We ran r2SCAN+rVV10 on Rb2(OH)I (space group P21/m, #11) and found that its electron density-of-states effective mass is 0.37 mₑ, its conduction band effective density of states N_c at room temperature is 5.7e+18 cm^-3, its energy separation to the next conduction band is 1.32 eV, its m_h is 1.6 mₑ, its hole DOS mass m_dh is 3.7 mₑ and its effective density of states at the valence band edge at room temperature is 1.8e+20 cm^-3.
We ran r²SCAN on RbAl(SeO4)2 (space group P-3m1, #164) and found that its electron density-of-states effective mass is 0.55 mₑ, its conduction band effective density of states N_c at room temperature is 1e+19 cm^-3, its energy separation to the next conduction band is 0.79 eV, its m_h is 3.2 mₑ, its hole DOS mass m_dh is 15 mₑ and its effective density of states at the valence band edge at room temperature is 1.5e+21 cm^-3.
When Fr2NaInBr6 (space group Fm-3m, #225) is calculated with r2SCAN+rVV10, the electron density-of-states effective mass is 0.35 mₑ, the conduction band effective density of states N_c at room temperature is 5.2e+18 cm^-3, the energy separation to the next conduction band is 2.94 eV, the m_h is 1.9 mₑ, the hole DOS mass m_dh is 7.2 mₑ and the effective density of states at the valence band edge at room temperature is 4.8e+20 cm^-3.
We ran r2SCAN+rVV10 on Rb4Au2ICl (space group P2/m, #10) and found that its electron density-of-states effective mass is 0.90 mₑ, its conduction band effective density of states N_c at room temperature is 2.1e+19 cm^-3, its energy separation to the next conduction band is 0.05 eV, its m_h is 4.5 mₑ, its hole DOS mass m_dh is 4.6 mₑ and its effective density of states at the valence band edge at room temperature is 2.4e+20 cm^-3.
When K3Na4Si3(BF4)F18 (space group Imm2, #44) is calculated with r²SCAN, the electron density-of-states effective mass is 0.59 mₑ, the conduction band effective density of states N_c at room temperature is 1.1e+19 cm^-3, the energy separation to the next conduction band is 1.89 eV, the hole DOS mass m_dh is 31 mₑ, the effective density of states at the valence band edge at room temperature is 4.4e+21 cm^-3 and the splitting of the top two valence bands is 0.00 eV.
We ran r²SCAN on BiAl(PO4)2 (space group C2/m, #12) and found that its electron density-of-states effective mass is 4.9 mₑ, its conduction band effective density of states N_c at room temperature is 2.7e+20 cm^-3, its energy separation to the next conduction band is 0.99 eV, its m_h is 2.2 mₑ, its hole DOS mass m_dh is 5.3 mₑ and its effective density of states at the valence band edge at room temperature is 3.1e+20 cm^-3.
When cubic lithium sulphide is calculated with r²SCAN, the electron density-of-states effective mass is 0.86 mₑ, the conduction band effective density of states N_c at room temperature is 2e+19 cm^-3, the energy separation to the next conduction band is 3.72 eV, the m_h is 1.2 mₑ, the hole DOS mass m_dh is 3.8 mₑ and the effective density of states at the valence band edge at room temperature is 1.9e+20 cm^-3.
We ran r2SCAN+rVV10 on SiSCl (space group P-1) and found that its electron density-of-states effective mass is 1.1 mₑ, its conduction band effective density of states N_c at room temperature is 2.8e+19 cm^-3, its energy separation to the next conduction band is 0.94 eV, its m_h is 0.92 mₑ, its hole DOS mass m_dh is 1.7 mₑ and its effective density of states at the valence band edge at room temperature is 5.8e+19 cm^-3.
When C11H12F3NO2 (space group P21, #4) is calculated with r2SCAN+rVV10, the electron density-of-states effective mass is 8.5 mₑ, the conduction band effective density of states N_c at room temperature is 6.2e+20 cm^-3, the energy separation to the next conduction band is 0.00 eV, the m_h is 3.2 mₑ, the hole DOS mass m_dh is 6.7 mₑ and the effective density of states at the valence band edge at room temperature is 4.4e+20 cm^-3.
When indium sulphide (space group I41md, #109) is calculated with r2SCAN+rVV10, the electron density-of-states effective mass is 0.30 mₑ, the conduction band effective density of states N_c at room temperature is 4.2e+18 cm^-3, the energy separation to the next conduction band is 1.06 eV, the m_h is 1.6 mₑ, the hole DOS mass m_dh is 3.0 mₑ and the effective density of states at the valence band edge at room temperature is 1.3e+20 cm^-3.
We ran r²SCAN on Rb2NaZn2F7 (space group I4/mmm, #139) and found that its electron density-of-states effective mass is 0.49 mₑ, its conduction band effective density of states N_c at room temperature is 8.6e+18 cm^-3, its energy separation to the next conduction band is 1.62 eV, its m_h is 2.6 mₑ, its hole DOS mass m_dh is 14 mₑ and its effective density of states at the valence band edge at room temperature is 1.4e+21 cm^-3.
We ran r2SCAN+U on Mn2VO4 (space group P1, #1) and found that its electron density-of-states effective mass is 7.2 mₑ, its conduction band effective density of states N_c at room temperature is 4.8e+20 cm^-3, its E(next same-spin CB) − E(lowest CB) is 0.01 eV, its absolute energy difference between the majority- and minority-spin conduction band edges is 0.94 eV, its m_h is 3.7 mₑ and its hole DOS mass m_dh is 2.9 mₑ.